DFT results

Compound & Symmetry & System & Method & Result \\
\hline
CaTl2Pb & I4/mmm & wavelength: 532, thickness: 10 & PBEsol & minimum ħω_p over polarizations 5.53 eV; intermediate principal plasma energy normalized to the largest 0.85; reflectance R at λ = 532 nm 74 %; localized surface plasmon resonance quality factor −ε$_{1}$/ε$_{2}$ at 532 nm 1.13; CIELAB lightness 89; redness (a*) -1 \\
YNiSi$_{3}$ & #65 & wavelength: 200, thickness: 10 & r²SCAN & minimum ħω_p over polarizations 2.59 eV; intermediate principal plasma energy normalized to the largest 0.92; reflectance R at λ = 200 nm 52 %; localized surface plasmon resonance quality factor −ε$_{1}$/ε$_{2}$ at 200 nm 0.47; CIELAB lightness 77; redness (a*) 0.00 \\
Mg$_{2}$TiPd$_{3}$ & #164 & wavelength: 633, thickness: 10 & PBEsol & minimum ħω_p over polarizations 4.63 eV; intermediate principal plasma energy normalized to the largest 1; reflectance R at λ = 633 nm 63 %; localized surface plasmon resonance quality factor −ε$_{1}$/ε$_{2}$ at 633 nm 0.50; CIELAB lightness 80; redness (a*) 3 \\
SrAuZn & #187 & wavelength: 633, thickness: 10 & PBEsol & minimum ħω_p over polarizations 4.20 eV; transparency bandwidth above the lowest plasmon energy 0.00 eV; reflectance R at λ = 633 nm 55 %; localized surface plasmon resonance quality factor −ε$_{1}$/ε$_{2}$ at 633 nm 0.67; CIELAB lightness 81; redness (a*) -1 \\
Sr$_{4}$NiAg & #26 & - & r²SCAN & minimum ħω_p over polarizations 2.52 eV; α$_{sol}$ (flat surface) 37 %; localized surface plasmon resonance quality factor −ε$_{1}$/ε$_{2}$ at 633 nm 0.84; reflectance R at λ = 633 nm 62 %; visible light transmittance of a film 10 nm thick 47 %; absolute reflectance anisotropy between polarizations at 633 nm 2 points \\
Mg$_{2}$Cu & #62 & wavelength: 633, thickness: 10 & r²SCAN & minimum ħω_p over polarizations 6.86 eV; reflectance R at λ = 633 nm 81 %; localized surface plasmon resonance quality factor −ε$_{1}$/ε$_{2}$ at 633 nm 1.52; CIELAB lightness 92; redness (a*) 0.00; CIELAB yellow-blue coordinate b* 1 \\
Sr$_{2}$W$_{2}$O$_{3}$N$_{3}$ & #166 & - & r²SCAN & minimum ħω_p over polarizations 3.86 eV; α$_{sol}$ (flat surface) 56 %; localized surface plasmon resonance quality factor −ε$_{1}$/ε$_{2}$ at 633 nm 0.00; reflectance R at λ = 633 nm 19 % \\
ScSn$_{3}$ & #63 & wavelength: 633, thickness: 10 & PBEsol & minimum ħω_p over polarizations 3.53 eV; intermediate principal plasma energy normalized to the largest 0.98; reflectance R at λ = 633 nm 70 %; localized surface plasmon resonance quality factor −ε$_{1}$/ε$_{2}$ at 633 nm 0.61; CIELAB lightness 85; redness (a*) 2 \\